polar orthorhombic (Pca21) HfO2 with Sn on 6.25% of the cation sites, (001) film at 0% biaxial strain, one quasi-random Hf30Sn2O64 cell, single domain, axis 1 the long one and 3 along the polarization as counted from fluorite; r2SCAN meta-GGA (remark: not checked against measurements); e33 piezoelectric coefficient: -1.63 C/m²; e31 piezoelectric coefficient: -2.53 C/m²; e32 piezoelectric coefficient: -1.68 C/m²; e15 piezoelectric coefficient: -0.42 C/m²; e24 piezoelectric coefficient: 0.52 C/m²